When La1 O4 Pd2 [I41/a, #88] is calculated with DFT-r2SCAN, the heat of formation is -1.77 eV/atom.
We ran DFT-r2SCAN on palmierite (potassium lead sulfate) and found that its heat of formation is -1.85 eV/atom.